Calculated properties

- gas-phase reaction [GaF]2 → 2 GaF: PBE0-D3(BJ) reaction enthalpy for dissociation at 298 K 86.4 kJ mol⁻¹, entropy change of the reaction at 298 K and 1 bar 134 J/(mol K)
- GeAsSe (space group Pnna), Sb replacing Se: HSE06 hybrid DFT (remark: not checked against measurements) zero-phonon line energy E_ZPL for capture of a hole by the defect with charge -1 1.43 eV, dFC (hole capture, initial charge state -1) 0.15 eV, average phonon energy for hole capture in charge state -1 25 meV, lower-bound Huang-Rhys factor for capture of a hole by the defect with charge -1 6.0, crossing-point barrier for nonradiative multiphonon hole capture by the center in charge state -1 2.80 eV, photoluminescence peak energy for radiative recombination of a valence-band hole with the defect in charge state -1 1.28 eV
- HfO2 layer on the (001) surface of silicon, Si atom (bonded to 1 Cl at 2.08 Å and 3 Si at 2.35 to 2.40 Å; bonded to the added Cl; 0.7 Å into the Si from the interface) at a Si dangling bond (backed by three Si) with added Cl (charge 0; 0.3 Å into the amorphous HfO2 from the interface) in a stack: r2SCAN ΔSCF on HSE06 geometries (remark: atoms' shifts narrowly missed their lab check; one small model of the interface; the frozen core made Si's shifts 12% too large in test molecules) Si 2p core-level shift (CLS) referenced to the same atom in the defect-free cell 0.79 eV
- bare Cu(111) surface, tetraisopropoxohafnium adsorbed on a full inhibitor layer of aniline (bound by aniline → C6H6N* + ½ H2; 5.4 per nm²), surface cell area 1.48 nm²: transition-state theory on rev-vdW-DF2//r2SCAN+rVV10 (remark: not checked against measurements; with estimated vibrations) log10 of the rate constant for non-dissociative desorption in s⁻¹ at 150 °C 12.5
- bare β-Si3N4(10-10), Al atom (in CH3Al; bonded to C, and to 3 N of the surface) of reacted AlMe2Cl (split into CH3Al (on N), CH3 (on Si) and Cl (on Si)), coverage 0.76 per nm²: PBEsol ΔSCF on r2SCAN+rVV10 geometries (remark: its lab check passed, but had no case like this; its calibration, in a metal, may not carry over; other products may be lower) Al 2p3/2 XPS peak position on a binding-energy scale zeroed at the adsorbate-free surface's vacuum level and calibrated with one measured line 79.48 eV
- O-site vacancy in an amorphous InGaZnO4 model cooled at 3 K/ps, 168-atom model no. 2: HSE06 + transition-state theory with r2SCAN prefactors (remark: a learned potential made the glass; not checked against measurements; corrected for the glass's own relaxation) activation energy for defect diffusion (charge +2, 100–400 °C) 1.57 eV, log10 of the diffusion pre-exponential factor D0 in cm²/s, charge state +2, 100 to 400 °C 0.6
- gas-phase ion-pair dissociation e⁻ + CHF=CH → C2H2⁺ + F⁻ + e⁻, parent molecule: 2-fluorovinyl radical: PBE0-D3(BJ)//ωB97X-D3(BJ) (remark: not checked against measurements) 0 K thermochemical threshold energy 10.12 eV
- niobium monoarsenide (NbAs) (space group I4_1md), freestanding [110]-oriented nanowire, 0.8 nm in diameter,, 14 atoms/cell, cell formula Nb7As7: PBEsol + non-self-consistent spin-orbit coupling on rescaled r2SCAN geometries (remark: partly reconstructed from the ideal cut) DOS at EF 0.388 states/(eV atom)
- (100) facet of HfF4, reaction Hf* + 4 F* + 3 SiCl4(g) → Hf vacancy + HfFCl3(g) + 3 SiFCl3(g) at a top Hf atom (originally bonded to 6 F), 1.52 nm² supercell: ωB97M-V//r2SCAN+rVV10 (remark: r2SCAN+rVV10 missed its lab check on which materials etch) overall energy of reaction per atom etched 2.68 eV
- third transition state for Si–N bond breaking in silicon nitride wet etching by aqueous OH⁻ (cluster model SiF3-NH2), 3 further explicit waters, etchant at 1 mol/L, associative path; at this point: H transfer: B3LYP-D4/C-PCM internuclear distance of the scissile Si–N bond to the leaving group 1.856 Å, magnitude of the imaginary vibrational frequency 979 cm-1
- third transition state in the aqueous cleavage of the Si-Si bond of Si(OH)-Si across the dimer of a nine-atom cage cut from Si(100) and capped with H (a cluster model of silicon) by F⁻, 3 further explicit waters, etchant at 1 mol/L, associative path; at this point: H transfer: B3LYP-D4/C-PCM internuclear distance of the scissile Si–Si bond to the leaving group 3.941 Å, magnitude of the imaginary vibrational frequency 1028 cm-1
- pristine Ru(0001), C atom (in C10H10ClHf; bonded to H, 2 C and Hf, and to Ru of the surface; one of 2 alike) of reacted HfCp2Cl2 (split into C10H10ClHf (on Ru) and Cl (on Ru)), surface coverage 0.99 nm⁻²: r2SCAN+rVV10 (remark: other products may be lower) C–H bond length 1.13 Å, lower end of the C–C bond-length range 1.42 Å, maximum bond distance r_max(C–C) 1.43 Å, C–Hf bond length 2.56 Å, length of the C-Ru bond to the substrate 2.44 Å, height above the topmost non-hydrogen atom of the adsorbate-free surface 2.4 Å
- amorphous SiO2 with 4.1 OH per nm², reaction [C4H9O3P]H* + Ru(EtCp)(dmpd) → [C4H9O3P]Ru(EtCp)* + Hdmpd (Ru(EtCp)(dmpd) = (2,4-dimethylpentadienyl)(ethylcyclopentadienyl)ruthenium) at a full inhibitor layer of butylphosphonic acid (bound by BuPO3H2 + OH* → PC4H10O3* + H2O; 3.4 per nm²), 1.45 nm² cell: r2SCAN+rVV10 (remark: an unconfirmed saddle; one patch of a glass that a learned potential made; the slab has a lower form) reacting H-C distance at the transition state 2.09 Å, reacting Ru-O distance at the transition state 2.46 Å, reacting O-H distance at the transition state 0.99 Å, TS Ru–C distance (reacting, shortest of 5) 2.14 Å, transition-state Ru···C separation, maximum of 5 reacting pairs 3.59 Å
- β-Ga2O3 (space group C2/m) doped with 1.6×10²¹ cm⁻³ Sn (4.17% substitution on the Ga sublattice), periodically repeated neutral dopants, site with 6 O neighbors and point symmetry m, r2SCAN lattice constants of the pristine host, no SOC: r2SCAN meta-GGA (remark: the same calculation in HSE06 missed its lab check; the Fermi level is uncertain) Fermi level position with respect to the valence band edge (EF − Ev) 4.223 eV, increase in the optical gap ΔEg,opt 1.272 eV
- gaseous H3PO4, name: phosphoric acid: ωB97M-V//ωB97X-D3(BJ) ΔE_relax (cation, neutral geometry → cation geometry) -0.96 eV
- the third transition state in the aqueous cleavage of the Si-Si bond of SiH2(SiH3)-SiH3 (a cluster model of silicon) by OH⁻, 3 further explicit waters, etchant at 1 mol/L, associative path; at this point: H transfer: B3LYP-D4/C-PCM internuclear distance of the scissile Si–Si bond to the leaving group 4.117 Å, magnitude of the imaginary vibrational frequency 866 cm-1